Simulation summary

According to HSE06 ΔSCF on r2SCAN+rVV10 geometries, a surface O atom (bonded to H and Si, and to Al of the adsorbate; 3.3 Å below the adsorbate-free surface's top heavy atom) beside intact adsorbed AlCl3 on silylated SiO2 (α-cristobalite, (101) face) with 2.4 –OSi(CH₃)₃ and 2.4 residual OH per nm² (coverage 0.61 × 10¹⁴ cm⁻²) (remark: its lab check passed, but had no case like this; one of several forms of this termination) has an O 1s binding energy (referenced to the vacuum level of the adsorbate-free surface, calibrated to one measured line) of 539.66 eV and an O 1s CLS relative to the substrate component of 2.44 eV.
At the LAK on r2SCAN geometries level, an O atom (bonded to 3 In; 3.82 Å from the defect) at an O vacancy (charge +2; the missing O was bonded to 4 In; nearest metals In at 2.5 Å, In at 2.6 Å, In at 2.6 Å, In at 2.8 Å and In at 3.3 Å) in In2O3 with an amorphous structure (remark: such values missed their lab check; a learned potential made the glass) shows a ¹⁷O quadrupole coupling constant (C_Q) of -1.87 MHz.
At the r2SCAN-D4//ωB97X-D3(BJ) level, the gas-phase addition of Si2H6 to MoO2I2 to form MoO(SiH3O)(SiH3)I2 (remark: not checked against measurements) shows an enthalpy of the singlet transition state relative to the separated reactants at 298 K of 133.0 kJ/mol.
According to r2SCAN+rVV10, SiMe3(OEt) adsorbed on bare monoclinic WO3(001) (non-dissociative adsorption, θ = 0.92 nm⁻²) (remark: not checked against measurements; at best metastable, as a reacted form is lower in r2SCAN+rVV10) has a binding energy to the surface (negative if bound) of -0.82 eV.
At the DFT-r2SCAN level, Al (Fm-3m) (in shear on (001) along [100], other stresses relaxed) shows an ε_⊥ (normal to the slip plane) at shear strain γ = 1.4% of 0.0 %, an ε_⊥ (normal to the slip plane) at shear strain γ = 3.5% of 0.2 %, an ε_⊥ (normal to the slip plane) at shear strain γ = 7% of 0.6 %, an ε_⊥ (normal to the slip plane) at shear strain γ = 10.5% of 1.4 % and an ε_⊥ (normal to the slip plane) at shear strain γ = 14% of 2.4 %.
According to PBE0-D3(BJ)//ωB97X-D3(BJ), the gas-phase dissociation RhMeCl → RhMe + Cl (remark: not checked against measurements; a ground state's spin is unsure) has a bond strength (BDE, 0 K) of 3.31 eV.
At the B2GP-PLYP-D3(BJ)//ωB97X-D3(BJ) level, the gas-phase dissociative ionization e⁻ + WOCl4(OH2) → WCl4(OH2)⁺ + O + 2 e⁻ (remark: not checked against measurements) shows a 0 K thermochemical limit for the reaction of 13.88 eV.
At the G₀W₀@r2SCAN + r2SCAN relaxation energies level, B on Se's site in zinc-blende ZnSe (F-43m) (remark: the host's gap may be too narrow; not converged with the cell's size; not checked against measurements) shows a donor level (+1/0) above E_v of 0.93 eV. Experiment gives ZnSe (F-43m) a defect level below the conduction band of 25.6 meV (for B, donor).
At the r2SCAN+rVV10 level, HCl/a-InGaZnO4 (coverage 1.7 nm⁻², clean starting surface) (1.16 nm² supercell) (remark: a rebuilt layer, which a real surface needn't reach; one patch of a glass that a learned potential made) shows a ΔV_vac relative to the unmodified surface, referenced to the bulk-like potential in the slab interior of 0.21 eV.
At the DFT-r2SCAN level, Mo at the (11-21)[1-100] symmetric tilt grain boundary in hcp Ru (substituting on the most open Ru site, one solute atom per 0.84 nm²) (remark: this method missed its lab check) shows a solute binding energy relative to a substitutional site in bulk Ru, negative if bound of -0.19 eV.
According to r2SCAN + spin-orbit coupling + Boltzmann transport with a constant mean free path, Y2Ni3Si5 (Ibam, orthorhombic) (r2SCAN-optimized geometry with lattice parameters c < a < b) (remark: not checked against measurements) has a relative resistivity change in a transverse magnetic field (orbital effect, averaged over three axes, B times mean free path of 100 T nm) of 4.3 %, a relative resistivity change in a transverse magnetic field (orbital effect, averaged over three axes, B times mean free path of 1000 T nm) of 95 %, a longitudinal Lorentz-force magnetoresistance Δρ/ρ_0 (three-axis mean, B × mean free path = 100 T nm) of 1.9 % and a longitudinal Lorentz-force magnetoresistance Δρ/ρ_0 (three-axis mean, B × mean free path = 1000 T nm) of 33 %.
At the LAK + Boltzmann transport with a constant mean free path level, L21 ScPd2Ga (r2SCAN lattice parameters and atomic positions) (remark: the same calculation in r2SCAN missed its lab check; the lattice has imaginary phonons at 295 K in one or more functionals) shows an effective carrier density derived from the magnitude of the averaged Hall coefficient at 295 K of 6.18 ×10²² cm⁻³ and a μ_Hall/ℓ (T = 295 K, MFP ℓ in nm) of 1.06 cm² V⁻¹ s⁻¹.
According to HSE06 on r2SCAN geometries, an O atom (bonded to 2 In and 1 Ga; 2.44 Å from the defect) at an O vacancy holding two H (charge 0; as two H on metals; the missing O was bonded to 1 In and 2 Ga; nearest metals Ga at 1.8 Å, In at 2.2 Å, Ga at 2.5 Å, Ga at 2.9 Å and Ga at 3.5 Å) in amorphous In-Ga oxide (In:Ga = 3:1) (remark: such values missed their lab check; a learned potential made the glass) has a ¹⁷O quadrupole coupling constant (C_Q) of 4.73 MHz.
According to B2GP-PLYP-D3(BJ)//ωB97X-D3(BJ), the gas-phase dissociation MnCp → Mn + Cp (remark: not checked against measurements) has a bond strength (BDE, 0 K) of 2.36 eV.
At the ωB97X-D3(BJ) level, gaseous CrO2H(OiPr)⁻ (doublet, anion of: hydrido(isopropoxo)dioxochromium) shows a largest oxygen–chromium–oxygen bond angle of 122 °.
According to r2SCAN+rVV10 on r2SCAN geometries, an extra Cu atom in amorphous LaAlO3 (charge 0, mean over cells) (remark: not checked against measurements; a learned potential made the glass; charge or spin leaves the guest in some cells) has a migration barrier over 10 Å from the lowest-energy site of 1.52 eV.
According to B3LYP-D4/C-PCM, aqueous Ge-O scission with H3PO4 as the etching species (Ge(OH)3-OSiH3 cluster for SiGe oxide) (explicit solvation by 3 further H2O, 1 mol dm⁻³ etchant, by an associative mechanism) (remark: this method missed its lab check) has a Gibbs free energy increase at 25 °C between the two points that define the ωB97M-V barrier of 32.8 kJ/mol.
At the PBEsol on r2SCAN geometries level, the N PKA in Si3N4 (β-Si3N4 lattice, recoil atom on a C_3 axis with 3 Si nearest neighbors, 182-atom box at 0 K, launched with 17.2 eV of kinetic energy along [0.03 -0.27 0.24 1], 41° off head-on with a bonded neighbor, launch line missing the N atom 2.7 Å ahead by 0.9 Å, single MD run) (remark: not checked against measurements) shows a stored energy of the relaxed damage of 7.73 eV.
At the B2GP-PLYP-D3(BJ)//ωB97X-D3(BJ) level, the gas-phase dissociative ionization e⁻ + Ge(vinyl)4 → Ge(vinyl)3 + C2H3⁺ + 2 e⁻ (remark: not checked against measurements) shows a 0 K thermochemical limit for the reaction of 12.27 eV.
According to DFT-r2SCAN, wurtzite AlN with Be on 25% of the cation sites and Sn on 25% of the cation sites (stress-free, one quasi-random Al24Be12Sn12N48 cell, single domain) (remark: not checked against measurements) has a piezoelectric coefficient e33 of 1.56 C/m2, a piezoelectric coefficient e31 of -0.50 C/m2, a piezoelectric coefficient e15 of -0.19 C/m2 and a piezoelectric modulus e31,f of a laterally clamped film of -1.00 C/m2.
At the PBEsol (partly with r2SCAN force constants) + T-matrix and Boltzmann transport level, the H interstitial (H_i) in diamond-cubic Ge (defect charge -1, carrier-phonon scattering not included) (remark: the same calculation in r2SCAN missed its lab check on dopants that give free carriers; from a small supercell, whose images affect the defect strongly; the host's gap nearly or wholly closes in this functional; sensitive to a small gap between the defect's levels) shows a lattice thermal conductivity κ_L (300 K, 1e17 defects/cm³) of 49.9 W m⁻¹ K⁻¹, a lattice thermal conductivity κ_L (300 K, 1e18 defects/cm³) of 49.6 W m⁻¹ K⁻¹, a κ_L at 300 K with 1 × 10¹⁹ defects/cm³ of 47.5 W m⁻¹ K⁻¹, a lattice thermal conductivity (LTC) with 1 × 10^20 defects/cm^3 at T = 300 K of 37.3 W m⁻¹ K⁻¹ and a κ_ph (T = 300 K, n_def = 1 × 10²¹ cm⁻³) of 19.3 W m⁻¹ K⁻¹.
According to RPBE//r2SCAN+rVV10, the reaction 1/2 F2(g) → F(surface) on F/Si(100), coverage 16.9 F nm⁻², adsorbed on the clean p(2×2) buckled-dimer reconstruction (1.18 nm² supercell) (remark: r2SCAN+rVV10 missed its lab check on metals; a rebuilt layer, which a real surface needn't reach) has a mean energy of reaction for building up this coverage from zero of -3.93 eV and a mean differential reaction energy over the coverage step from 13.5 per nm² to this coverage of -3.62 eV.
According to rev-vdW-DF2, the reaction Mo((CH3)3CN)2Cl2(g) + 3/4 (CH3)2NNH2(g) → Mo(s) + 5/2 CH3C(CH3)NH(g) + 3/4 CH3NCH2(g) + 1/4 CH3CN(g) + 2 HCl(g) (remark: this method missed its lab check, putting depositions too far uphill) has an electronic reaction energy ΔE_r of 3.12 eV, a ΔG_rxn (200 °C, each gas at 1 bar) of -0.16 eV, a ΔG_rxn (300 °C, each gas at 1 bar) of -0.76 eV and a ΔG_rxn (400 °C, each gas at 1 bar) of -1.35 eV.
At the DFT-r2SCAN level, cleavage along a (111) plane doped with S at Cu sites in Cu (Fm-3m, cubic) (sulfur sheet concentration 4.52/nm², equivalent to 1 in every 4 primitive planar cells, neutral supercell, to be split at an interlayer distance of 2.06 Å, S in the still intact crystal) shows a Bader charge on S of -0.71 e, a closest S-Cu contact of 2.527 Å and a dilation normal to the plane of the sheet of 0.10 Å.